DFT results

According to Boltzmann equation in the hybrid HSE06, with Ge's mass set to 209, AlGeO3 (space group P-31m) (temperature: 300, mass of: Ge, mass: 209.0) has a share of the lattice thermal conductivity that is tunnelling between modes at 300 K by the Boltzmann equation in HSE06, with one element's mass changed of 1.00 %, a share of the heat-carrying phonons' scattering that is by four-phonon collisions at 300 K by the Boltzmann equation in HSE06, with one element's mass changed of 2.0 %, a free path beyond which half of the heat is carried at 300 K by the Boltzmann equation in HSE06, with one element's mass changed of 257.6 nm, a lattice thermal conductivity along a at 300 K by the Boltzmann equation in HSE06, with one element's mass changed of 38.13 W/(m K), a lattice thermal conductivity along b at 300 K by the Boltzmann equation in HSE06, with one element's mass changed of 38.13 W/(m K) and a lattice thermal conductivity along c at 300 K by the Boltzmann equation in HSE06, with one element's mass changed of 26.08 W/(m K).
According to Boltzmann equation in the hybrid HSE06, with Zn's mass set to 24.3, Mg3ZnTe4 (space group I-42m) (temperature: 300, grain: 20, mass of: Zn, mass: 24.3) has a share of the lattice thermal conductivity that is tunnelling between modes at 300 K by the Boltzmann equation in HSE06, with one element's mass changed of 0.84 %, a share of the heat-carrying phonons' scattering that is by four-phonon collisions at 300 K by the Boltzmann equation in HSE06, with one element's mass changed of 18.0 %, a free path beyond which half of the heat is carried at 300 K by the Boltzmann equation in HSE06, with one element's mass changed of 226.0 nm, a lattice thermal conductivity along a at 300 K by the Boltzmann equation in HSE06, with one element's mass changed of 14.46 W/(m K), a lattice thermal conductivity along b at 300 K by the Boltzmann equation in HSE06, with one element's mass changed of 14.46 W/(m K) and a lattice thermal conductivity along c at 300 K by the Boltzmann equation in HSE06, with one element's mass changed of 13.84 W/(m K).
At the Boltzmann equation in the hybrid HSE06, with S's mass set to 79 level, ordered Mg0.8Hg0.2S (space group R3m) (temperature: 300, grain: 20, mass of: S, mass: 79.0) shows a share of the lattice thermal conductivity that is tunnelling between modes at 300 K by the Boltzmann equation in HSE06, with one element's mass changed of 1.90 %, a share of the heat-carrying phonons' scattering that is by four-phonon collisions at 300 K by the Boltzmann equation in HSE06, with one element's mass changed of 18.8 %, a free path beyond which half of the heat is carried at 300 K by the Boltzmann equation in HSE06, with one element's mass changed of 33.2 nm, a lattice thermal conductivity along a at 300 K by the Boltzmann equation in HSE06, with one element's mass changed of 8.16 W/(m K), a lattice thermal conductivity along b at 300 K by the Boltzmann equation in HSE06, with one element's mass changed of 8.16 W/(m K) and a lattice thermal conductivity along c at 300 K by the Boltzmann equation in HSE06, with one element's mass changed of 1.78 W/(m K).
According to Boltzmann equation in the hybrid HSE06, with Si's mass set to 72.6, BeZnSi2As4 (space group I-42m) (temperature: 300, mass of: Si, mass: 72.6) has a share of the lattice thermal conductivity that is tunnelling between modes at 300 K by the Boltzmann equation in HSE06, with one element's mass changed of 0.25 %, a share of the heat-carrying phonons' scattering that is by four-phonon collisions at 300 K by the Boltzmann equation in HSE06, with one element's mass changed of 7.2 %, a free path beyond which half of the heat is carried at 300 K by the Boltzmann equation in HSE06, with one element's mass changed of 396.3 nm, a lattice thermal conductivity along a at 300 K by the Boltzmann equation in HSE06, with one element's mass changed of 38.06 W/(m K), a lattice thermal conductivity along b at 300 K by the Boltzmann equation in HSE06, with one element's mass changed of 38.06 W/(m K) and a lattice thermal conductivity along c at 300 K by the Boltzmann equation in HSE06, with one element's mass changed of 30.24 W/(m K).
At the Boltzmann equation in the hybrid HSE06, with Th's mass set to 45 level, Ba2 Cu2 S5 Th1 (space group C2/m) (temperature: 300, grain: 50, mass of: Th, mass: 45.0) shows a share of the lattice thermal conductivity that is tunnelling between modes at 300 K by the Boltzmann equation in HSE06, with one element's mass changed of 10.35 %, a share of the heat-carrying phonons' scattering that is by four-phonon collisions at 300 K by the Boltzmann equation in HSE06, with one element's mass changed of 12.5 %, a free path beyond which half of the heat is carried at 300 K by the Boltzmann equation in HSE06, with one element's mass changed of 18.7 nm, a lattice thermal conductivity along a at 300 K by the Boltzmann equation in HSE06, with one element's mass changed of 1.29 W/(m K), a lattice thermal conductivity along b at 300 K by the Boltzmann equation in HSE06, with one element's mass changed of 2.34 W/(m K) and a lattice thermal conductivity along c at 300 K by the Boltzmann equation in HSE06, with one element's mass changed of 1.40 W/(m K).
According to Boltzmann equation in the hybrid HSE06, with W's mass set to 96, Al2 O6 W1 (space group P4_2/mnm) (temperature: 300, grain: 20, mass of: W, mass: 96.0) has a share of the lattice thermal conductivity that is tunnelling between modes at 300 K by the Boltzmann equation in HSE06, with one element's mass changed of 4.51 %, a share of the heat-carrying phonons' scattering that is by four-phonon collisions at 300 K by the Boltzmann equation in HSE06, with one element's mass changed of 4.0 %, a free path beyond which half of the heat is carried at 300 K by the Boltzmann equation in HSE06, with one element's mass changed of 37.9 nm, a lattice thermal conductivity along a at 300 K by the Boltzmann equation in HSE06, with one element's mass changed of 15.25 W/(m K), a lattice thermal conductivity along b at 300 K by the Boltzmann equation in HSE06, with one element's mass changed of 15.25 W/(m K) and a lattice thermal conductivity along c at 300 K by the Boltzmann equation in HSE06, with one element's mass changed of 13.08 W/(m K).
According to Boltzmann equation in the hybrid HSE06, with Nb's mass set to 180.9, baddeleyite-type NbON (space group P2_1/c) (temperature: 300, grain: 20, mass of: Nb, mass: 180.9) has a share of the lattice thermal conductivity that is tunnelling between modes at 300 K by the Boltzmann equation in HSE06, with one element's mass changed of 1.57 %, a share of the heat-carrying phonons' scattering that is by four-phonon collisions at 300 K by the Boltzmann equation in HSE06, with one element's mass changed of 2.8 %, a free path beyond which half of the heat is carried at 300 K by the Boltzmann equation in HSE06, with one element's mass changed of 54.5 nm, a lattice thermal conductivity along a at 300 K by the Boltzmann equation in HSE06, with one element's mass changed of 19.75 W/(m K), a lattice thermal conductivity along b at 300 K by the Boltzmann equation in HSE06, with one element's mass changed of 20.88 W/(m K) and a lattice thermal conductivity along c at 300 K by the Boltzmann equation in HSE06, with one element's mass changed of 19.42 W/(m K).
At the Boltzmann equation in the hybrid HSE06, with Ca's mass set to 7 level, Ca2Si5N8 (space group Cc) (temperature: 300, mass of: Ca, mass: 7.0) shows a share of the lattice thermal conductivity that is tunnelling between modes at 300 K by the Boltzmann equation in HSE06, with one element's mass changed of 6.69 %, a share of the heat-carrying phonons' scattering that is by four-phonon collisions at 300 K by the Boltzmann equation in HSE06, with one element's mass changed of 11.4 %, a free path beyond which half of the heat is carried at 300 K by the Boltzmann equation in HSE06, with one element's mass changed of 145.9 nm, a lattice thermal conductivity along a at 300 K by the Boltzmann equation in HSE06, with one element's mass changed of 13.46 W/(m K), a lattice thermal conductivity along b at 300 K by the Boltzmann equation in HSE06, with one element's mass changed of 9.94 W/(m K) and a lattice thermal conductivity along c at 300 K by the Boltzmann equation in HSE06, with one element's mass changed of 12.86 W/(m K).
At the Boltzmann equation in the hybrid HSE06, with Mg's mass set to 65.4 level, adelite CaMg(AsO4)(OH) (temperature: 300, mass of: Mg, mass: 65.4) shows a share of the lattice thermal conductivity that is tunnelling between modes at 300 K by the Boltzmann equation in HSE06, with one element's mass changed of 20.48 %, a share of the heat-carrying phonons' scattering that is by four-phonon collisions at 300 K by the Boltzmann equation in HSE06, with one element's mass changed of 8.1 %, a free path beyond which half of the heat is carried at 300 K by the Boltzmann equation in HSE06, with one element's mass changed of 16.0 nm, a lattice thermal conductivity along a at 300 K by the Boltzmann equation in HSE06, with one element's mass changed of 2.42 W/(m K), a lattice thermal conductivity along b at 300 K by the Boltzmann equation in HSE06, with one element's mass changed of 2.14 W/(m K) and a lattice thermal conductivity along c at 300 K by the Boltzmann equation in HSE06, with one element's mass changed of 2.72 W/(m K).
According to Boltzmann equation in the hybrid HSE06, with O's mass set to 1, rock salt MgO (temperature: 300, mass of: O, mass: 1.0) has a share of the lattice thermal conductivity that is tunnelling between modes at 300 K by the Boltzmann equation in HSE06, with one element's mass changed of 0.00 %, a share of the heat-carrying phonons' scattering that is by four-phonon collisions at 300 K by the Boltzmann equation in HSE06, with one element's mass changed of 6.0 %, a free path beyond which half of the heat is carried at 300 K by the Boltzmann equation in HSE06, with one element's mass changed of 93.9 nm, a lattice thermal conductivity along a at 300 K by the Boltzmann equation in HSE06, with one element's mass changed of 92.92 W/(m K), a lattice thermal conductivity along b at 300 K by the Boltzmann equation in HSE06, with one element's mass changed of 92.92 W/(m K) and a lattice thermal conductivity along c at 300 K by the Boltzmann equation in HSE06, with one element's mass changed of 92.92 W/(m K).
At the Boltzmann equation in the hybrid HSE06, with S's mass set to 79 level, ordered ZnSe0.75S0.25 (space group P-43m) (temperature: 300, mass of: S, mass: 79.0) shows a share of the lattice thermal conductivity that is tunnelling between modes at 300 K by the Boltzmann equation in HSE06, with one element's mass changed of 2.00 %, a share of the heat-carrying phonons' scattering that is by four-phonon collisions at 300 K by the Boltzmann equation in HSE06, with one element's mass changed of 15.0 %, a free path beyond which half of the heat is carried at 300 K by the Boltzmann equation in HSE06, with one element's mass changed of 107.6 nm, a lattice thermal conductivity along a at 300 K by the Boltzmann equation in HSE06, with one element's mass changed of 16.44 W/(m K), a lattice thermal conductivity along b at 300 K by the Boltzmann equation in HSE06, with one element's mass changed of 16.44 W/(m K) and a lattice thermal conductivity along c at 300 K by the Boltzmann equation in HSE06, with one element's mass changed of 16.44 W/(m K).
At the Boltzmann equation in the hybrid HSE06, with Mg's mass set to 65.4 level, ordered Mg0.2Zn0.8Te (space group I-4) (temperature: 300, mass of: Mg, mass: 65.4) shows a share of the lattice thermal conductivity that is tunnelling between modes at 300 K by the Boltzmann equation in HSE06, with one element's mass changed of 1.10 %, a share of the heat-carrying phonons' scattering that is by four-phonon collisions at 300 K by the Boltzmann equation in HSE06, with one element's mass changed of 16.6 %, a free path beyond which half of the heat is carried at 300 K by the Boltzmann equation in HSE06, with one element's mass changed of 356.3 nm, a lattice thermal conductivity along a at 300 K by the Boltzmann equation in HSE06, with one element's mass changed of 12.86 W/(m K), a lattice thermal conductivity along b at 300 K by the Boltzmann equation in HSE06, with one element's mass changed of 12.86 W/(m K) and a lattice thermal conductivity along c at 300 K by the Boltzmann equation in HSE06, with one element's mass changed of 12.44 W/(m K).
At the Boltzmann equation in the hybrid HSE06, with Li's mass set to 23 level, LiTaTeO6 (space group R3) (temperature: 300, mass of: Li, mass: 23.0) shows a share of the lattice thermal conductivity that is tunnelling between modes at 300 K by the Boltzmann equation in HSE06, with one element's mass changed of 4.99 %, a share of the heat-carrying phonons' scattering that is by four-phonon collisions at 300 K by the Boltzmann equation in HSE06, with one element's mass changed of 11.4 %, a free path beyond which half of the heat is carried at 300 K by the Boltzmann equation in HSE06, with one element's mass changed of 42.9 nm, a lattice thermal conductivity along a at 300 K by the Boltzmann equation in HSE06, with one element's mass changed of 6.39 W/(m K), a lattice thermal conductivity along b at 300 K by the Boltzmann equation in HSE06, with one element's mass changed of 6.39 W/(m K) and a lattice thermal conductivity along c at 300 K by the Boltzmann equation in HSE06, with one element's mass changed of 10.25 W/(m K).
According to Boltzmann equation in the hybrid HSE06+D3, with In's mass set to 54.9, In1 S3 Si1 (space group P-31m) (temperature: 300, mass of: In, mass: 54.9) (remark: relaxed again to a c axis 7% shorter than its try's) has a share of the lattice thermal conductivity that is tunnelling between modes at 300 K by the Boltzmann equation in HSE06, with one element's mass changed of 2.94 %, a share of the heat-carrying phonons' scattering that is by four-phonon collisions at 300 K by the Boltzmann equation in HSE06, with one element's mass changed of 5.4 %, a free path beyond which half of the heat is carried at 300 K by the Boltzmann equation in HSE06, with one element's mass changed of 57.2 nm, a lattice thermal conductivity along a at 300 K by the Boltzmann equation in HSE06, with one element's mass changed of 9.37 W/(m K), a lattice thermal conductivity along b at 300 K by the Boltzmann equation in HSE06, with one element's mass changed of 9.37 W/(m K) and a lattice thermal conductivity along c at 300 K by the Boltzmann equation in HSE06, with one element's mass changed of 3.05 W/(m K).
At the Boltzmann equation in the hybrid HSE06, with O's mass set to 64 level, Rh2UO6 (space group P42/mnm) (temperature: 300, mass of: O, mass: 64.0) shows a share of the lattice thermal conductivity that is tunnelling between modes at 300 K by the Boltzmann equation in HSE06, with one element's mass changed of 1.69 %, a share of the heat-carrying phonons' scattering that is by four-phonon collisions at 300 K by the Boltzmann equation in HSE06, with one element's mass changed of 4.0 %, a free path beyond which half of the heat is carried at 300 K by the Boltzmann equation in HSE06, with one element's mass changed of 63.3 nm, a lattice thermal conductivity along a at 300 K by the Boltzmann equation in HSE06, with one element's mass changed of 16.82 W/(m K), a lattice thermal conductivity along b at 300 K by the Boltzmann equation in HSE06, with one element's mass changed of 16.82 W/(m K) and a lattice thermal conductivity along c at 300 K by the Boltzmann equation in HSE06, with one element's mass changed of 22.35 W/(m K).
At the Boltzmann equation in the hybrid HSE06, with Zn's mass set to 24.3 level, Mg3ZnO4 (space group Pmn21) (temperature: 300, mass of: Zn, mass: 24.3) shows a share of the lattice thermal conductivity that is tunnelling between modes at 300 K by the Boltzmann equation in HSE06, with one element's mass changed of 1.00 %, a share of the heat-carrying phonons' scattering that is by four-phonon collisions at 300 K by the Boltzmann equation in HSE06, with one element's mass changed of 5.3 %, a free path beyond which half of the heat is carried at 300 K by the Boltzmann equation in HSE06, with one element's mass changed of 81.5 nm, a lattice thermal conductivity along a at 300 K by the Boltzmann equation in HSE06, with one element's mass changed of 71.74 W/(m K), a lattice thermal conductivity along b at 300 K by the Boltzmann equation in HSE06, with one element's mass changed of 73.25 W/(m K) and a lattice thermal conductivity along c at 300 K by the Boltzmann equation in HSE06, with one element's mass changed of 82.36 W/(m K).